Simulation summary

[HSE06] MnLi2Cl4 [I-4], up-up-down magnetic order: calculated band-gap energy = 6.0 eV
[PBE0-1/3] C10H5ClF2P2OS [P-1]: calculated band-gap energy = 4.3 eV
[LDA] Li3AgSc4Se8 [P-3m1]: calculated band-gap energy = 0.5 eV
[CAM-B3LYP] Na2H11PO8 [Pmn21], [100] axis strained uniaxially by +1.5%: calculated band-gap energy = 10.3 eV
[HSE06] Sc2In3AlN6 [P3m1]: calculated band-gap energy = 2.1 eV
[r2SCAN] TeOCl4 [I4/m]: calculated band-gap energy = 1.3 eV
[HSE06] Ge4SeTe3 [Cm]: calculated band-gap energy = 0.8 eV
[GFN1-xTB (tight binding)] Ge5Si5C4 [R3m]: calculated band-gap energy = 0.0 eV
[r2SCAN] PbAg2BaSSe3 [Cm], using the BaAg2GeSSe3 cell parameters: calculated band-gap energy = 0.0 eV
[PBEsol] AgBiS [P1]: calculated band-gap energy = 0.0 eV
[optB86b-vdW] Ga2Co2Lu [I4/mmm]: calculated band-gap energy = 0.0 eV
[HSE06@PBE] InCaBr3 [Pnma]: calculated band-gap energy = 3.2 eV
[LDA] GaHgCl4 [P-1], [100] axis strained uniaxially by -1.2%: calculated band-gap energy = 2.6 eV
[optB88-vdW] AsFCl2 [Cm]: calculated band-gap energy = 3.6 eV
[SCAN+rVV10] ZrBaP2 [R-3m]: calculated band-gap energy = 0.0 eV
[PBEsol] Co4RuSi5 [Cmmm]: calculated band-gap energy = 0.0 eV
[PBEsol] Ru5W2 [R-3m], (0001)-plane biaxial strain: -1.2%: calculated band-gap energy = 0.0 eV
[LDA] GaBNSb [P3m1], using the AlBNSb cell parameters: calculated band-gap energy = 0.0 eV
[r2SCAN] Cr4V3 [R-3]: calculated band-gap energy = 0.0 eV
[PBEsol] NbSi5CGe5 [P3m1]: calculated band-gap energy = 0.0 eV
[HSE06] Mg8SeTe7 [Pmm2], [010] axis strained uniaxially by +4.5%: calculated band-gap energy = 2.9 eV
[PBE0@PBE] InF3 [R-3c], -3% biaxial strain in the (0001) plane: calculated band-gap energy = 7.2 eV; vs measured: unstrained InF3 (R-3c): band gap = 8.2 eV
[vdW-DF-cx] Bi2Al3AgSe2 [P-4m2], P = 3 GPa: calculated band-gap energy = 0.0 eV
[AM05] FeIr2 [P-3m1], spins up-up-down: calculated band-gap energy = 0.0 eV